First-principles data

(010) orthorhombic Ti₃AuAl₂ surface (#65), 17.6 Å film | BLYP | mean density of states in a window of roughly ±0.2 eV centred on EF 1.186 states/eV per atom
tetragonal GdPt₂Ge₂ (#129), neutral platinum antisite on the germanium site (5-fold site), 30-atom cell | PBEsol | mean density of states in a window of roughly ±0.4 eV centred on EF 0.744 states/eV per atom | spin polarization near the Fermi level -34.25 % | net μ_spin per cell 41.98 Bohr magnetons | max. atomic spin moment ms 6.972 Bohr magnetons
Pt3Te8 (R-3) | r²SCAN | mean density of states in a window of roughly ±0.4 eV centred on EF 0.456 states/eV per atom
tetragonal Ga₄BAs₅ (#82) | r²SCAN | calculated largest spacing between adjacent energy levels near the Fermi level 1.418 eV | calculated gap between the highest occupied and lowest unoccupied levels 1.418 eV
(110) cubic Sr₂MgSn surface (#225), 17.0 Å film | r²SCAN | average nearest-neighbour interatomic distance 3.449 angstrom | height difference between the highest and lowest nuclei in the film 14.87 angstrom | smallest interatomic separation 3.397 angstrom
(112̄0) trigonal Sn₃SeTe₂ surface (#164), 4.4 Å film | N12-SX | EA 3.29 eV
monoclinic La₃AgO₆ (#10), selenium on the oxygen site (next to 4 La), 8.33% Se | HSE06 | calculated largest spacing between adjacent energy levels near the Fermi level 2.036 eV | calculated gap between the highest occupied and lowest unoccupied levels 1.093 eV
Au2AgZn4 (R-3m) | MACE-MPA-0 (machine-learned potential) (remark: without LO-TO splitting) | top zone-centre optical mode 169 cm^-1
(110) cubic CuZnBi surface (#216), 10.9 Å film | BEEF-vdW | workfunction 4.47 eV
full-Heusler FeCo₂Ga, tin on the cobalt site, 1 in 16 | r²SCAN | substitution energy 2.45 eV
(111) cubic Y₆Al₂C surface (#225), 11.1 Å film | r2SCAN+SOC | mean density of states in a window of roughly ±0.2 eV centred on EF 0.610 states/eV per atom
rhombohedral ZrNb₄VN₆ (#146), neutral niobium antisite on the zirconium site, 48-atom cell | r²SCAN | mean density of states in a window of roughly ±0.4 eV centred on EF 0.302 states/eV per atom
triclinic Al₆B₂N₂AsP₅ (#1) | r²SCAN | formation energy from the elements -0.52 eV per atom
(100) orthorhombic WTiO₄ surface (#18), 9.3 Å film | HISS (remark: doubtful: this k-mesh is coarse for a metal) | EA 5.31 eV
(110) tetragonal Ti₂FeCoSb₂ surface (#122), 4.1 Å film | PBEsol | surface formation energy 1.72 J m-2
monoclinic PdNb₂S₆ (#12), titanium on the niobium site, 1 in 6 | LDA (remark: doubtful: it includes the strain energy of another functional's geometry) | substitution energy -0.13 eV
trigonal Pd₂Au₃In₃ (#157), neutral palladium antisite on the indium site, 24-atom cell | r²SCAN | mean outward displacement of first-shell atoms from the defect site -0.050 angstrom | largest displacement magnitude among host-lattice atoms 0.170 angstrom
(010) monoclinic Ba₃MoO₆ surface (#12), 12.1 Å film | r²SCAN (remark: doubtful: the cells may differ in a second way, such as a distortion that only some of them made, so their differences needn't come from the stated change) | surface formation energy 0.62 J m-2
matlockite-type BiOBr, neutral oxygen vacancy, 24-atom cell, from the pure elements | SevenNet-0+D3(BJ) (machine-learned potential) (remark: doubtful) | defect formation enthalpy ΔHf 4.14 eV
Ag8Cu (P-31m), (0001) surface, 20.8 Å film | PBEsol | workfunction 4.54 eV
orthorhombic Mg₄Ag₂InGaS₈ (#38) | HSE06 (remark: doubtful: two programs disagree under PBEsol) | mean separation ⟨d⟩ between gallium and its 4 closest neighbors 2.297 angstrom
B1 CdS, titanium on the cadmium site, 1 in 27 | vdW-DF-C09 (remark: doubtful: it includes the strain energy of another functional's geometry) | substitution energy -1.79 eV
CaAuZn₂, thin film exposing the (010) face, about 10 Å thick (on the ordered crystal's own axes), with Sr for the outermost Ca | HSE06 | mean density of states in a window of roughly ±0.2 eV centred on EF 0.513 states/eV per atom
tetragonal SrMg₂PtGa (#107) | r2SCAN+SOC (remark: doubtful: it includes the strain energy of another functional's geometry) | formation energy from the elements -0.60 eV per atom